Calculated properties

r2SCAN+rVV10 run on a-SiO2 (4.1 Si-CH3/nm²), O atom (in a molecule with no bond to the surface; bonded to C and Hf) of intact adsorbed Hf(MeCp)2Me(OMe), surface concentration Γ = 0.69 nm⁻² (remark: one small patch, and a learned potential made the glass) finished: d_O-C = 1.39 Å, d_O-Hf = 1.95 Å, height z (z = 0 at the top heavy atom of the adsorbate-free surface) = 2.3 Å
r2SCAN+rVV10 run on amorphous Al2O3 with a surface OH density of 7.2 nm⁻², O atom (bonded to C, and to Al of the surface) of intact adsorbed benzaldehyde, surface concentration Γ = 0.90 nm⁻² (remark: one small patch, and a learned potential made the glass; the surface is metastable, as it has a lower form) finished: d_O-C = 1.24 Å, bond length between adsorbate O and surface Al = 2.00 Å, height z (z = 0 at the top heavy atom of the adsorbate-free surface) = 0.0 Å
r2SCAN+rVV10 run on β-Si3N4(0001) with 6.0 F and 6.0 NH per nm², O atom (in C4H10AlO; bonded to C and Al) of reacted AlMe2(OiPr) (split into C4H10AlFO (with F from the slab, on F) and CH3 (on Si)), surface concentration Γ = 0.67 nm⁻² (remark: other products may be lower) finished: d_O-C = 1.42 Å, d_O-Al = 1.72 Å, height z (z = 0 at the top heavy atom of the adsorbate-free surface) = 1.8 Å
r2SCAN+rVV10 run on adsorbate-free Mo(110), O atom (in CH3O; bonded to C, and to 3 Mo of the surface) of reacted MeOH (split into CH3O (on Mo) and H (on Mo)), surface concentration Γ = 0.89 nm⁻² (remark: other products may be lower) finished: d_O-C = 1.44 Å, shortest O–Mo bond length to the surface = 2.11 Å, longest adsorbate–surface O–Mo bond = 2.21 Å, height z (z = 0 at the top heavy atom of the adsorbate-free surface) = 1.4 Å
r2SCAN+rVV10 run on pristine p(2×2)-reconstructed Si(100) with buckled dimers, O atom (in C4H10AlO; bonded to C and Al, and to Si of the surface) of reacted AlMe2(OiPr) (split into C4H10AlO (on Si) and CH3 (on Si)), surface concentration Γ = 0.85 nm⁻² (remark: other products may be lower) finished: d_O-C = 1.48 Å, d_O-Al = 1.84 Å, bond length between adsorbate O and surface Si = 1.81 Å, height z (z = 0 at the top heavy atom of the adsorbate-free surface) = 1.1 Å